First-principles data

When AlVO4 (Cmcm) is calculated with r2SCAN, the cell volume per atom is 11 Å³ per atom.
We ran r2SCAN on Sc4Au2AgGa (R-3m) and found that its cell volume per atom is 19 Å³ per atom.
We ran MACE-MPA-0 (machine-learned potential) on MnFeCu2Te4 (P-42m) (remark: not the ground state) and found that its cell volume per atom is 26 Å³ per atom.
We ran PBEsol on Co2PtNiCu4 (P3m1) and found that its cell volume per atom is 12 Å³ per atom.
We ran r2SCAN on Ta4C2SbAs (P-6m2) and found that its cell volume per atom is 15 Å³ per atom.
We ran PET-OMat-S (machine-learned potential) on Ba6PtNi (P-31c) and found that its cell volume per atom is 49 Å³ per atom.
We ran r2SCAN+SOC on Y3LuSi4 (Cm) and found that its cell volume per atom is 21 Å³ per atom.
When ZrNiBi (F-43m) is calculated with MACE-MPA-0 (machine-learned potential), the cell volume per atom is 20 Å³ per atom.
We ran r2SCAN on Cd2Hg4Se3S3 (P1) and found that its cell volume per atom is 28 Å³ per atom.
We ran SevenNet-l3i5+D3(BJ) (machine-learned potential) on CsZnTlF4 (Fmm2) and found that its cell volume per atom is 19 Å³ per atom.
When ordered Ba1.5Sr1.5SnTe4 (Pm) is calculated with PET-OMAD-S (machine-learned potential), the cell volume per atom is 38 Å³ per atom.
We ran PET-OMat-S (machine-learned potential) on Pb4S3Se (Pmmn) and found that its cell volume per atom is 28 Å³ per atom.
We ran PBEsol on ordered Mg0.2Hg0.8S0.2Se0.8 (Cm) and found that its cell volume per atom is 28 Å³ per atom.
When Cs2RuF2I2Br2 (Fmmm) is calculated with r2SCAN, the cell volume per atom is 36 Å³ per atom.
We ran PET-OMat-S (machine-learned potential) on Au2Ag4InSn3 (Amm2) and found that its cell volume per atom is 21 Å³ per atom.
We ran TM on Pt4Ag (C2/m) and found that its cell volume per atom is 15 Å³ per atom.
We ran rVV10 on MoW3ReS9Te (Cm) and found that its cell volume per atom is 20 Å³ per atom.
We ran r2SCAN on Mg4YPt2 (P42/mnm) and found that its cell volume per atom is 20 Å³ per atom.
We ran r2SCAN on Sn2Si3Ge2C (Pm) and found that its cell volume per atom is 21 Å³ per atom.
When Ag3Cu (P63/mmc) is calculated with SG4, the cell volume per atom is 15 Å³ per atom.
When In2Al2N3P (Cmm2) is calculated with PET-OMAD-S (machine-learned potential), the cell volume per atom is 15 Å³ per atom.
We ran PET-OMat-S (machine-learned potential) on Pt7Cu5 (C2/m) and found that its cell volume per atom is 14 Å³ per atom.
When TiAuAl (Cmcm) is calculated with SG4, the cell volume per atom is 16 Å³ per atom.
We ran MACE-MPA-0+D3(BJ) (machine-learned potential) on In3Ga3P2Sb2As2 (C2) and found that its cell volume per atom is 27 Å³ per atom.